First-principles data

formula, system, functional, remark, infrared band strength per cell for out-of-plane polarisation [km/mol]
"bare Si(100), with buckled dimers (p(2×2))", "band of the antisymmetric deformation of CH3 bonded to N (4 modes per cell) at the reacting site after the step SiMe3(NMe2) → SiMe3* + NMe2*, 1.2 nm² cell", r²SCAN+rVV10, "not checked against measurements; this method's intensities are noisy on Si and Ge, and weak ones by twofold or more; the product may have lower forms", 9.3
(101)-oriented alpha-cristobalite SiO2 with 4.9 Q3 Si-OH surface sites per nm², "band of the bend of OH bonded to two Hf (the higher in wavenumber of 2 such; one mode per cell) at the reacting site after the step Hf-O-H* + HfCl4 → Hf-O-HfCl3* + HCl (earlier: HfCl4 binds at O-H and loses Cl as HCl, then H2O replaces the grafted group's Cl with OH, releasing HCl (three times)), A_cell = 1.6 nm²", r²SCAN+rVV10, not checked against measurements; the product may have lower forms, 46
bare (0001)-oriented β-Si3N4 surface, "band of the C-H stretch of CH3 bonded to C (the highest in wavenumber of 3 such; one mode per cell) at the reacting site after the step Hf(NEtMe)4 → Hf(NEtMe)3* + NEtMe*, A_cell = 1.5 nm²", PBEsol, not checked against measurements; the product may have lower forms, 0.1